V2ZrN (Cmmm, orthorhombic) by DFT (PBEsol) -> density of states within about 0.2 eV of the Fermi energy 1.062 states/eV per atom, mean carrier speed at the Fermi energy 2.111 10⁵ m/s